First-principles data

r2SCAN meta-GGA gives the (101) surface of CaFe2Si2 [I4/mmm] (ending in half a plane of Ca over Fe) an isotropic surface stress f (tensile positive) of -0.4 N/m.
In experiments on CuSbS2 (Pnma), the ionisation energy is 4.98 eV (surface cleaned in vacuo, no thermal treatment, Sb- and S-rich surface, XPS). HSE06 hybrid DFT gives the (010) facet of chalcostibite copper antimony disulphide (top layer CuSbS2, then CuSbS2, from the bulk band edges) an IP of 5.57 eV.
r2SCAN meta-GGA gives the (101) facet of lanthanum platinum germanide (LaPt2Ge2) [P4/nmm, tetragonal] (top layer a half layer of La, then PtGe) a surface formation energy of 1.19 J m⁻².
r2SCAN+rVV10 with HSE06 band edges predicts that the H_{i} defect in Ba3SnTeS4 [Cmcm, orthorhombic] (in the growth regime where the defect forms most readily) has a charge-state +1 formation energy (E_F at the VB maximum) of 0.22 eV and a charge-state -1 formation energy (E_F at the VB maximum) of 3.30 eV.
r2SCAN+rVV10 predicts that the (100) surface of CsCl-type CsI [Pm-3m] (ending in half a plane of Cs over I) has a surface formation energy of 0.32 J m⁻².
r2SCAN with HSE06 band edges gives the V_{O} defect in CsTaB2O6 [Pmn21, orthorhombic] (2a position with (x, y, z) = (0, 0.04, 0.38)) (remark: further charges may be stable) a ZPL (h⁺ capture at q = +1) of 3.93 eV, a Franck–Condon shift for hole capture at charge +1 of 1.25 eV, an average vibrational quantum for hole capture by a center of charge +1 of 86 meV, a ΔE_b (classical, nonradiative hole capture, q = +1) of 1.44 eV, an emission peak energy for radiative hole capture in charge state +1 of 2.68 eV and a full width at half maximum of the emission band at 300 K for hole capture at charge +1 of 0.80 eV.
r2SCAN with HSE06 band edges predicts that the V_{K} defect in KNaNdTaO5 [P4/nmm, tetragonal] (in the growth regime where the defect forms most readily) (remark: further charges may be stable) has a charge-state 0 formation energy (E_F at the VB maximum) of 1.46 eV and a charge-state -1 formation energy (E_F at the VB maximum) of 2.60 eV.
r2SCAN meta-GGA predicts that the (111) surface of Sr2YbReO6 [Fm-3m] (ending in half a plane of Yb over SrO3) has a local moment on the ytterbium atoms nearest the surface of 0.29 μB and a local moment on the rhenium atoms nearest the surface of 0.51 μB.
r2SCAN+rVV10 with HSE06 band edges gives the Au_{K} defect in potassium gold tin sulfide (K2Au2SnS4) [P-1, triclinic] (crystallographic site 2i, (x, y, z) = (0.21, 0.19, 0.58)) a full width at half maximum of the emission band at 300 K for hole capture at charge -2 of 0.36 eV.
r2SCAN with HSE06 band edges gives the V_{O} defect in ordered Mg0.5Zn0.5O [R-3m, rhombohedral] (in the growth regime where the defect forms most readily) (remark: further charges may be stable) a charge-state +2 formation energy (E_F at the VB maximum) of -3.26 eV, a charge-state +1 formation energy (E_F at the VB maximum) of -0.59 eV and a charge-state 0 formation energy (E_F at the VB maximum) of 2.33 eV.
r2SCAN meta-GGA predicts that the V_{O}⁰ defect in La4O4Se3 [Amm2, orthorhombic] (Wyck. 2b, frac. coords. 0.5 0 0.61, O-rich environment) has a formation energy of 6.37 eV.
r2SCAN with HSE06 band edges predicts that interstitial Mg in MgSeO4 [Cmcm] (remark: further charges may be stable) has a (2+/1+) CTL above the VBM of 3.19 eV, a (2+/1+) CTL below the CBM of 2.15 eV, a (1+/0) CTL above the VBM of 3.41 eV and a donor ionization energy (1+/0) of 1.94 eV.
r2SCAN meta-GGA gives the (101) facet of calcium iridium silicide (CaIr2Si2) [I4/mmm, tetragonal] (top layer a half layer of Ca, then Ir) a surface formation energy of 1.98 J m⁻².
r2SCAN meta-GGA predicts that the (110) facet of Ag2P2O7 [C2/m, monoclinic] (top layer 2 O, then Ag, from the bulk band edges) has an electron affinity of 6.08 eV.
r2SCAN meta-GGA predicts that the (110) facet of Np(P2S6)2 [I41/a, tetragonal] (top layer S, then 2 S, S, P, P and S) has an outward relaxation of surface S atoms relative to the slab center of -1.55 Å.
r2SCAN+rVV10 with HSE06 band edges gives the S_{Ge} defect in δ-germanium disulphide [I41/acd, tetragonal] (in the growth regime where the defect forms most readily) a formation energy ΔE_f with the Fermi level at the center of the bandgap of 2.40 eV.